Computed values

| Compound | Space group | System | Functional | Density of states within about 0.2 eV of the Fermi energy [states/eV per atom] |
|---|---|---|---|---|
| Ba5CaMg4 | P4/mmm | - | DFT (r2SCAN) | 1.037 |
| (101)-oriented tetragonal SrRh₂As₂ surface | I4/mmm, #139 | 11.4 Å film | hybrid DFT (HSE06) | 0.256 |